Task: estimate the AM05 result for Cu2GaMnSe4 (I-42m).
Answer: mean density of states in a window of roughly ±0.2 eV centred on EF 0.326 states/eV per atom, spin polarisation in the vicinity of the Fermi level 97.77 % and largest local magnetic moment (spin contribution) 3.832 μB

Q: What does PET-OMat-S (machine-learned potential) give for Au2Ag2In (C2/c) (remark: without LO-TO splitting)?
A: The highest optical phonon frequency at Γ is 148 cm^-1.

Task: estimate the HSE06 hybrid DFT result for Pb4Ge3Sn (Cmm2) (+3% biaxial strain in the (100) plane).
Answer: computed band gap 0.00 eV

Q: What does r2SCAN meta-GGA give for Zr3PtNiAgAl3 (P-62m)?
A: The E_form is -0.71 eV per atom.

Q: What does DFT (PBEsol) give for Mg3CuO4 (R-3m)?
A: The E_form is -2.19 eV per atom.

Task: estimate the r2SCAN meta-GGA result for Au2CdSiSe4 (Pmn2_1).
Answer: strong-absorption onset (α = 10 μm⁻¹) 2.529 eV, spectral reflectance at 589 nm 28.04 %, refractive index at 589 nm 3.242, refractive index at 193 nm 1.878 and optical extinction coefficient at a wavelength of 193 nm 1.846

Q: What does MACE-MPA-0 (machine-learned potential) give for Au4In3Sb (Cmmm) (remark: doubtful: it relaxed to a cell whose proportions differ from the given one's by over 8%)?
A: The relative energy vs. I4/mmm ordering is 3.860 meV/atom.

Task: estimate the r2SCAN meta-GGA result for Sc3VRu4 (R-3m) (-0.75% biaxial strain in the (0001) plane).
Answer: strain perpendicular to the (0001) plane 0.779 %

Q: What does DFT (PBEsol) give for MnIrCoAl (P4/nmm)?
A: The B0 is 225 GPa.

Task: estimate the r2SCAN meta-GGA result for NbAu5 (Cmmm).
Answer: mean atomic volume 17.6 Å3/atom

Task: estimate the RPA@r2SCAN result for Ga2AlN2As (P3m1).
Answer: E_form -0.43 eV per atom

Task: estimate the PET-OMat-S (machine-learned potential) result for Cs2CuNiCl6 (P-3m1).
Answer: mean atomic volume 27.9 Å3/atom